Simulation summary

* HfO<sub>2</sub> glass, reaction Hf-O + HCl → Hf-Cl + H-O of one molecule with one Hf-O bond, at one 1.92 Å bond picked for a low transition state and for a low product, with the attacked Hf bonded to 7 O, and the leaving O to 2 Hf at an angle of 113° to the bond, in the product: r2SCAN+rVV10 (remark: a learned potential made the glass; other bonds change too; the molecule falls apart with no barrier; the attacked bond doesn't fully break) Bader charge of the attacked Hf 2.62 e, Bader charge of the leaving O -1.30 e, Bader charge of the molecule's Cl -0.68 e, Bader charge of the transferred H 0.64 e
* HfSiO<sub>4</sub> glass, reaction Hf-O + HCl → Hf-Cl + H-O of one molecule with one Hf-O bond, at one 2.16 Å bond picked as typical, with the attacked Hf bonded to 7 O, and the leaving O to 1 Si and 2 Hf at angles of 91° and 137° to the bond, in the product: r2SCAN+rVV10 (remark: a learned potential made the glass; the attacked bond doesn't fully break) Bader charge of the attacked Hf 2.62 e, Bader charge of the leaving O -1.46 e, Bader charge of the molecule's Cl -0.64 e, Bader charge of the transferred H 0.61 e
* HfAl<sub>2</sub>O<sub>5</sub> glass, reaction Hf-O + HF → Hf-F + H-O of one molecule with one Hf-O bond, prior to adsorption, one representative bond of length 2.12 Å between the Hf to be attacked (bound to 8 O) and the leaving O (bound to 3 Hf, at 90° and 95° to the bond): r2SCAN+rVV10 (remark: a learned potential made the glass) Bader charge of the attacked Hf 2.58 e, Bader charge of the leaving O -1.30 e